Simulation summary

PET-MAD-S 1.6 (machine-learned potential) gives Hg2ZnSb2 (space group P3m1) a lowest zone-center optical phonon frequency (negative if imaginary) of -27.01 cm-1.
PBEsol predicts that monoclinic Ag6RbCsTe4 (space group No. 12) (+1.6% [001] uniaxial strain) has a volume of 35.6 Å3/atom.
HSE06 gives tetragonal AuCs2H5 (space group No. 107) (under biaxial strain of -3% in the (001) plane) a theoretical electronic band gap of 2.25 eV.
RPA@r²SCAN predicts that orthorhombic Zr2TiN (space group No. 71) has a formation enthalpy of -0.97 eV atom⁻¹.
HSE06@PBE predicts that orthorhombic PbCsBr3 (space group No. 62) (under biaxial strain of -1% in the (010) plane) has a theoretical electronic band gap of 3.59 eV.
PBEsol gives C11b Cr2Al (space group I4/mmm) (-2% uniaxial strain along [100]) a volume of 12.1 Å3/atom.
mBEEF predicts that orthorhombic PtVMn4C2 (space group No. 71) has a density of states within about 0.2 eV of the Fermi energy of 0.996 states/eV per atom.
HSE06 predicts that rhombohedral In7NAs3Sb3 (space group No. 160) has a theoretical electronic band gap of 0.00 eV.
optB88-vdW predicts that BiSc5Se6Te3 (space group P3m1) has a me* of 1.30 m₀.
r²SCAN+rVV10 gives FeBi2F8 (space group C2/m) (+0.5% biaxial strain in the (001) plane) a maximum local spin moment of 3.524 Bohr magnetons, an energy difference ΔE with respect to the unstrained lattice of 0.250 meV per atom and an average in-plane stress (tensile positive) of 0.555 GPa.
r2SCAN gives rhombohedral LiK2Rb3As2 (space group No. 166) a Hill-averaged shear modulus GH of 7.40 GPa, a polycrystalline Young's modulus (Hill) of 19.10 GPa, a C11 of 31.89 GPa, a C12 of 11.58 GPa and a C13 of 3.21 GPa.
r2SCAN gives trigonal YLaSiN2O2 (space group No. 156) a theoretical smallest direct gap of 1.549 eV.
r2SCAN predicts that monoclinic Ca2GeTe4 (space group No. 11) has a volume of 32.9 Å3/atom.
SCAN gives cubic AlNiCo2 (space group No. 225) (-1.6% [111] uniaxial strain) (remark: doubtful) an energy difference ΔE with respect to the unstrained lattice of 3.929 meV per atom and a uniaxial stress (tension positive) of -6.434 GPa.
LDA predicts that tetragonal HgZr4Hf (space group No. 123) has a volume of 20.9 Å3/atom.
PBEsol gives orthorhombic GeSi5 (space group No. 21) (under biaxial strain of -1.5% in the (001) plane) an energy difference ΔE with respect to the unstrained lattice of 4.875 meV per atom and an average in-plane stress (tensile positive) of -2.562 GPa.
HSE06 gives rhombohedral Al3Ga4PAs6 (space group No. 160) a cell length a of 3.993 Å, a c lattice constant of 68.45 Å, a density of 4.428 g/cm3 and a ⟨dNN⟩ of 2.436 Å.
PBEsol gives tetragonal In4Ti5 (space group No. 139) (shear strain of +6.75% between the [100] and [001] directions) a density of states within about 0.2 eV of the Fermi energy of 0.855 states/eV per atom, an energy difference ΔE with respect to the unstrained lattice of 18.89 meV per atom and a shearing stress of 4.729 GPa.
HSE06 gives tetragonal Al2Ga3P2Sb3 (space group No. 119) (shear strain of +4.5% between the [110] and [001] directions) a theoretical smallest direct gap of 0.860 eV, an energy difference ΔE with respect to the unstrained lattice of 7.992 meV per atom and a shearing stress of 2.247 GPa.
PBE0 gives BaNiS2O8 (space group R-3) a net spin moment of 0.17 μB per atom.
rVV10 gives C10H10O2S2 (space group C2/c) (remark: doubtful) a hole effective mass (harmonic mean over directions) of 3.453 m₀.
LDA gives triclinic C18H10F3NO6S4 (space group No. 2) (at 3 gigapascals) a theoretical smallest direct gap of 0.827 eV.
r2SCAN gives rhombohedral PdCo2Fe5 (space group No. 160) a density of 8.630 g/cm3, a ⟨dNN⟩ of 2.430 Å, a cell length a of 4.080 Å, a c lattice constant of 20.16 Å and an average distance from the Pd site to its 8 nearest neighbors of 2.548 Å.
HSEsol gives tetragonal CuPN2 (space group No. 122) a theoretical smallest direct gap of 3.701 eV and a median optical transition energy of 9.973 eV.